| Compound | Case | Method | Remark | Highest harmonic wavenumber of H [cm-1] | Bader charge of H [e] |
|---|---|---|---|---|---|
| interstitial hydrogen in amorphous indium tin oxide (In:Sn = 5:1) | charge -1, with H bonded to Sn at 1.78 Å, In at 2.19 Å, and 2.47 Å from the nearest O | DFT-r2SCAN | a learned potential made the glass; this method's wavenumbers just missed their lab check | 1603 | -0.38 |
| interstitial H in amorphous In-Hf-Zn oxide (In:Hf:Zn = 3:1:2) | charge -1, with H bonded to Zn at 1.65 Å, Zn at 1.78 Å, and 2.43 Å from the nearest O | DFT-r2SCAN | a learned potential made the glass; this method's wavenumbers just missed their lab check | 1408 | -0.40 |
| O vacancy filled by one H in amorphous In-W-Zn oxide, In:W:Zn atomic ratio 3:1:2 | charge +1, with H bonded to In at 1.81 Å, Zn at 1.82 Å, and 2.64 Å from the nearest O | DFT-r2SCAN | a learned potential made the glass; this method's wavenumbers just missed their lab check | 1558 | -0.43 |
| single H substituting for one O in amorphous In–W oxide of composition In:W = 5:1 | charge +1, with H bonded to In at 1.88 Å, In at 1.97 Å, and 2.42 Å from the nearest O | DFT-r2SCAN | a learned potential made the glass; this method's wavenumbers just missed their lab check | 1378 | -0.43 |
| an O vacancy holding one H in amorphous In-Ge oxide (In:Ge = 5:1) | charge -1, with H bonded to In at 1.72 Å, and 2.82 Å from the nearest O | DFT-r2SCAN | a learned potential made the glass; this method's wavenumbers just missed their lab check | 1745 | -0.38 |